First-principles data

r2SCAN+D3(BJ) run on InGaAl₂N₄ in P-42m, +2.25% shear strain between [110] and [001] finished: static dielectric constant = 9.4
PBE+U run on CaCr₂F₁₀ in C2 finished: largest spin moment on one atom = 2.020 μB
DFT-PBEsol run on Pb₂SiC in Cm finished: density of states within about 0.2 eV of the Fermi level = 0.352 states/eV per atom
PW91 run on AuIn in P3m1 finished: calculated band gap = 0.00 eV [experimental value: AuIn (phase not stated): band gap = 0 eV (a metal, no gap)]